Computed values

compound  case  functional  remark  result
an As dangling bond (backed by one Al, one Ga and one In) near the interface of Al2O3 on As-terminated In0.5Ga0.5As(001)  1.1 Å into the In0.5Ga0.5As from interface 1, the upper As-terminated (001) face of In0.5Ga0.5As against Al2O3, total charge 0, reaction: As• + H2 → As-H + H  r²SCAN+rVV10  one path at one site in one model; the released atom ends up bonded, not free; not checked against measurements  energy of the initial state relative to the neutral dangling bond alone and H2 in the gas 0.22 eV; energy of the transition state relative to the neutral dangling bond alone and H2 in the gas 0.90 eV; energy of the final state relative to the neutral dangling bond alone and H2 in the gas -0.09 eV; reaction energy from separated reactants to separated products 1.79 eV
SiO2 on Si0.75Ge0.25(001) strained to Si  Si dangling bond (backed by two Si and one Ge, a model of the Pb1 centre) near the interface, 1.0 Å into the Si0.75Ge0.25 from interface 1, total charge 0, reaction: Si• + H2 → Si-H + H  LC-ωPBE  one path at one site in one model; the same calculation in HSE06 missed its lab check  energy of the initial state relative to the neutral dangling bond alone and H2 in the gas 0.13 eV; energy of the transition state relative to the neutral dangling bond alone and H2 in the gas 1.32 eV; energy of the final state relative to the neutral dangling bond alone and H2 in the gas 1.12 eV; reaction energy from separated reactants to separated products 1.09 eV
a Si dangling bond (backed by three O) near the interface of nitrided SiO2 on Si(110)  6.1 Å into the amorphous SiO2 from interface 1, total charge 0, reaction: Si• + H2 → Si-H + H  RPBE  one path at one site in one model; the same calculation in HSE06 missed its lab check  energy of the initial state relative to the neutral dangling bond alone and H2 in the gas 0.15 eV; energy of the transition state relative to the neutral dangling bond alone and H2 in the gas 0.70 eV; energy of the final state relative to the neutral dangling bond alone and H2 in the gas 0.68 eV; reaction energy from separated reactants to separated products 0.55 eV
a Si dangling bond (backed by two N and one O) near the interface of Si2N2O on Si(001)  3.4 Å into the amorphous Si2N2O from interface 2, total charge 0, reaction: Si• + H2 → Si-H + H  RPBE  one path at one site in one model; the released atom ends up bonded, not free; not checked against measurements  energy of the initial state relative to the neutral dangling bond alone and H2 in the gas 0.71 eV; energy of the transition state relative to the neutral dangling bond alone and H2 in the gas 1.62 eV; reaction energy from separated reactants to separated products 1.19 eV
unsaturated bond on a Ga atom bonded to three N atoms, close to the interface of SiO₂ on the polar faces of GaN  0.7 Å into the GaN from interface 1, the Ga face, (0001), of GaN against SiO2, total charge 0, reaction: Ga• + H2 → Ga-H + H  r²SCAN+rVV10  one path at one site in one model; the released atom ends up bonded, not free; the reactants have a lower arrangement; not checked against measurements  energy of the initial state relative to the neutral dangling bond alone and H2 in the gas 0.38 eV
a C dangling bond (backed by three Si) near the interface of SiO2 on 4H-SiC(1-100)  0.2 Å into the 4H-SiC from interface 1, total charge 0, reaction: C• + H2 → C-H + H  RPBE  one path at one site in one model; the same calculation in HSE06 missed its lab check  energy of the initial state relative to the neutral dangling bond alone and H2 in the gas 0.14 eV; energy of the transition state relative to the neutral dangling bond alone and H2 in the gas 0.75 eV; energy of the final state relative to the neutral dangling bond alone and H2 in the gas 0.31 eV; reaction energy from separated reactants to separated products 0.22 eV
a C dangling bond (backed by three C) near the interface of SiO2 on diamond(111)  0.7 Å into the diamond from interface 1, total charge 0, reaction: C• + H2 → C-H + H  RPBE  one path at one site in one model; not checked against measurements  energy of the initial state relative to the neutral dangling bond alone and H2 in the gas 0.28 eV; energy of the transition state relative to the neutral dangling bond alone and H2 in the gas 0.93 eV; energy of the final state relative to the neutral dangling bond alone and H2 in the gas 0.50 eV; reaction energy from separated reactants to separated products 0.32 eV
(Al2Ga)≡N• dangling bond near the Si₃N₄/polar Al₀.₂₅Ga₀.₇₅N interfaces  0.8 Å into the Al0.25Ga0.75N from interface 2, the N face, (000-1), of Al0.25Ga0.75N against Si3N4, total charge 0, reaction: N• + H2 → N-H + H  RPBE  one path at one site in one model; the released atom ends up bonded, not free; the start is hardly a minimum; the H2 is bound to the site; not checked against measurements  energy of the initial state relative to the neutral dangling bond alone and H2 in the gas 0.78 eV
•C≡Si3 defect near the Al₂O₃/4H-SiC(0001) interface  0.9 Å into the 4H-SiC from interface 2, the C face, (000-1), of 4H-SiC against Al2O3, total charge 0, reaction: C• + H2 → C-H + H  RPBE  one path at one site in one model; the released atom ends up bonded, not free; the start is hardly a minimum; the same calculation in HSE06 missed its lab check  energy of the initial state relative to the neutral dangling bond alone and H2 in the gas 1.29 eV
a Si dangling bond (backed by two Si and one O) near the interface of HfO2/SiO2 on Si(001)  0.5 Å into the Si from interface 4, the lower (001) face of Si against SiO2, total charge 0, reaction: Si• + H2 → Si-H + H  HISS  one path at one site in one model; the released atom ends up bonded, not free; the same calculation in HSE06 missed its lab check  energy of the initial state relative to the neutral dangling bond alone and H2 in the gas -0.15 eV; energy of the transition state relative to the neutral dangling bond alone and H2 in the gas 0.86 eV; reaction energy from separated reactants to separated products 0.82 eV
near-interface N dangling bond with three Ga back bonds for Si₃N₄ on polar-oriented GaN  0.8 Å into the GaN from interface 2, the N face, (000-1), of GaN against Si3N4, total charge 0, reaction: N• + H2 → N-H + H  LC-ωPBE  one path at one site in one model; the released atom ends up bonded, not free; the reactants have a lower arrangement; not checked against measurements  energy of the initial state relative to the neutral dangling bond alone and H2 in the gas 0.35 eV
SiO₂/Si₀.₅Ge₀.₅(001) strained to Si  Si dangling bond (backed by two Si and one Ge, a model of the Pb1 centre) near the interface, 1.0 Å into the Si0.5Ge0.5 from interface 1, total charge 0, reaction: Si• + H2 → Si-H + H  RPBE  one path at one site in one model; the same calculation in HSE06 missed its lab check  energy of the initial state relative to the neutral dangling bond alone and H2 in the gas 0.43 eV; energy of the transition state relative to the neutral dangling bond alone and H2 in the gas 1.75 eV; energy of the final state relative to the neutral dangling bond alone and H2 in the gas 1.57 eV; reaction energy from separated reactants to separated products 1.46 eV
dangling bond of Si3≡Si• type near the Si(001)/Al₂O₃ interface  0.5 Å into the Si from interface 2, the lower (001) face of Si against Al2O3, total charge 0, reaction: Si• + H2 → Si-H + H  r2SCAN  one path at one site in one model; the released atom ends up bonded, not free; the same calculation in HSE06 missed its lab check  energy of the initial state relative to the neutral dangling bond alone and H2 in the gas 0.10 eV; energy of the transition state relative to the neutral dangling bond alone and H2 in the gas 1.09 eV; energy of the final state relative to the neutral dangling bond alone and H2 in the gas 0.14 eV; reaction energy from separated reactants to separated products 1.18 eV
In dangling bond with two P and one O back bonds near the interface between HfO₂ and In-terminated InP(001)  0.9 Å into the InP from interface 2, the lower cation-terminated (001) face of InP against HfO2, total charge 0, reaction: In• + H2 → In-H + H  r²SCAN+rVV10  one path at one site in one model; the released atom ends up bonded, not free; not checked against measurements  energy of the initial state relative to the neutral dangling bond alone and H2 in the gas -0.20 eV; energy of the transition state relative to the neutral dangling bond alone and H2 in the gas 1.55 eV; energy of the final state relative to the neutral dangling bond alone and H2 in the gas 1.07 eV; reaction energy from separated reactants to separated products 2.05 eV
Si₄O₅N₂ layer on Si(001)  Si dangling bond (backed by three Si, a centre of the Pb family) near the interface, 0.9 Å into the Si from interface 1, total charge 0, reaction: Si• + H2 → Si-H + H  RPBE  one path at one site in one model; the released atom ends up bonded, not free; the reactants have a lower arrangement; the same calculation in HSE06 missed its lab check  energy of the initial state relative to the neutral dangling bond alone and H2 in the gas 0.97 eV
trivalent Si center back-bonded to two Si atoms and one O atom near the Si(001)/HfO₂ interface  0.4 Å into the Si from interface 1, the upper (001) face of Si against HfO2, total charge 0, reaction: Si• + H2 → Si-H + H  HSE06  one path at one site in one model; the released atom ends up bonded, not free; an end point may not be fully relaxed; this method missed its lab check  energy of the initial state relative to the neutral dangling bond alone and H2 in the gas 0.24 eV; reaction energy from separated reactants to separated products 0.93 eV
dangling bond of Ge3≡Ge• type near the Ge(001)/HfO₂ interface  0.7 Å into the Ge from interface 2, the lower (001) face of Ge against HfO2, total charge 0, reaction: Ge• + H2 → Ge-H + H  HISS  one path at one site in one model; the released atom ends up bonded, not free; an end point may not be fully relaxed; may include a change elsewhere in the stack; the path dips below its start; not checked against measurements  energy of the initial state relative to the neutral dangling bond alone and H2 in the gas 0.39 eV
Si•(Si₂Ge) dangling bond near the HfO₂/SiO₂/Si₀.₅Ge₀.₅(001) interface with the Si₀.₅Ge₀.₅ held to the Si in-plane lattice  0.6 Å into the Si0.5Ge0.5 from interface 4, the lower (001) face of Si0.5Ge0.5 against SiO2, total charge 0, reaction: Si• + H2 → Si-H + H  LC-ωPBE  one path at one site in one model; the released atom ends up bonded, not free; the same calculation in HSE06 missed its lab check  energy of the initial state relative to the neutral dangling bond alone and H2 in the gas 0.30 eV; reaction energy from separated reactants to separated products 1.07 eV
a Ga dangling bond (backed by three N) near the interface of SiO2 on the polar faces of Al0.25Ga0.75N  0.6 Å into the Al0.25Ga0.75N from interface 1, the metal face, (0001), of Al0.25Ga0.75N against SiO2, total charge 0, reaction: Ga• + H2 → Ga-H + H  RPBE  one path at one site in one model; the H2 is bound to the site; the released atom ends up bonded, not free; not checked against measurements  energy of the initial state relative to the neutral dangling bond alone and H2 in the gas 0.11 eV; energy of the transition state relative to the neutral dangling bond alone and H2 in the gas 1.14 eV; energy of the final state relative to the neutral dangling bond alone and H2 in the gas 0.34 eV; reaction energy from separated reactants to separated products 1.52 eV
Si dangling bond with two Ge back bonds and one Si back bond near the interface between a HfO₂/SiO₂ stack and Si₀.₇₅Ge₀.₂₅(001) strained to the Si lattice constant  0.6 Å into the Si0.75Ge0.25 from interface 4, the lower (001) face of Si0.75Ge0.25 against SiO2, total charge 0, reaction: Si• + H2 → Si-H + H  RPBE  one path at one site in one model; the released atom ends up bonded, not free; an end point may not be fully relaxed; the same calculation in HSE06 missed its lab check  energy of the initial state relative to the neutral dangling bond alone and H2 in the gas 0.62 eV; energy of the transition state relative to the neutral dangling bond alone and H2 in the gas 1.70 eV; reaction energy from separated reactants to separated products 1.49 eV
a Ge dangling bond (backed by three Ge) near the interface of Al2O3 on Ge(001)  0.6 Å into the Ge from interface 2, the lower (001) face of Ge against Al2O3, total charge 0, reaction: Ge• + H2 → Ge-H + H  RPBE  one path at one site in one model; the released atom ends up bonded, not free; an end point may not be fully relaxed; not checked against measurements  energy of the initial state relative to the neutral dangling bond alone and H2 in the gas 0.54 eV; energy of the transition state relative to the neutral dangling bond alone and H2 in the gas 2.12 eV; reaction energy from separated reactants to separated products 1.91 eV
dangling bond of Ge3≡Ge• type near the Ge(001)/SiO₂ interface  0.7 Å into the Ge from interface 1, total charge 0, reaction: Ge• + H2 → Ge-H + H  RPBE  one path at one site in one model; not checked against measurements  energy of the initial state relative to the neutral dangling bond alone and H2 in the gas 0.14 eV; energy of the transition state relative to the neutral dangling bond alone and H2 in the gas 1.97 eV; energy of the final state relative to the neutral dangling bond alone and H2 in the gas 1.85 eV; reaction energy from separated reactants to separated products 1.74 eV